Calculated properties

With r2SCAN+SOC, we obtain for Si-site Pb in Nb3Si2 (space group P4/mbm) (1 out of 12) a density of states N(E) averaged over approximately E_F ± 0.4 eV of 0.538 states/eV per atom.
With HISS, we obtain for the (11-20) ordered Mg0.4Zn0.6S0.2Se0.8 surface (space group R3m) (t_film = 8.0 Å) an ionization energy of 6.89 eV.
Calculations on the (110) K3BAs2 surface (space group C2/c) (t_film = 19.0 Å) with HISS yield an electron affinity of 1.35 eV.
Calculations on Mn3Ge (space group R-3m) with HSE06 (remark: doubtful) yield an average volume per atom of 17.0 A^3/atom.
Calculations on Hf2TiO6 (space group P42/mnm) with PBEsol (remark: doubtful) yield an average electron effective mass of 2.39 m_0.
Calculations on the (100) MgPb6S7 surface (space group C2/m) (t_film = 12.9 Å) with LDA yield an ionization energy of 4.83 eV.
Calculations on Ta-site Y in L12 TaRh3 (space group Pm-3m) (1 out of 8) with PBEsol yield a lattice parameter a of 3.862 Å, an average distance from the dopant site to its 12 nearest neighbors of 2.802 Å and a change in average atomic volume of 1.288 %.
Calculations on corundum-type V2O3 (space group R-3c) with AM05 (remark: doubtful: it includes the strain energy of another functional's geometry) yield a formation energy per atom of -2.30 eV/atom. As measured, V2O3 (R-3c) has a formation enthalpy of -299.4 kcal/mol (298 K).
With r2SCAN+rVV10, we obtain for a neutral S antisite on the Ni site in nickel arsenic sulfide (space group P213) (relative to the pure elements, supercell of 24 atoms) (remark: doubtful: it includes the strain energy of another functional's geometry) an energy of formation of 2.20 eV.
Calculations on the (10-10) surface of Sc2Rh4ZnSn (space group R-3m) (3.8 Å film) with r2SCAN yield a workfunction of 3.89 eV.
With PBEsol, we obtain for TiFeP (space group P-62m) a density of states N(E) averaged over approximately E_F ± 0.2 eV of 0.762 states/eV per atom.
With r2SCAN, we obtain for a neutral native Nb interstitial in Nb3SnS6 (space group P6322) (supercell size: 40 atoms) a density of states N(E) averaged over approximately E_F ± 0.4 eV of 0.297 states/eV per atom.
With HISS, we obtain for a sheet of In2Te5 (space group C2/m) (3 layers) an electron affinity of 3.93 eV.
Calculations on the (0001) Ti2Mo5 surface (space group R-3m) (t_film = 19.1 Å) with HSE06 yield a density of states N(E) averaged over approximately E_F ± 0.2 eV of 0.672 states/eV per atom.
With r2SCAN+D3(BJ), we obtain for a 2D sheet of boron monoselenide (space group R3m) (1 ML) an electron affinity of 2.87 eV.
With r2SCAN, we obtain for O-site S (site 3 of 4) in Ge3PO4F3 (space group P1) (dopant: S, 25%) a calculated max. energy gap near E_F of 3.615 eV and a calculated electronic gap between occupied and empty levels of 3.615 eV.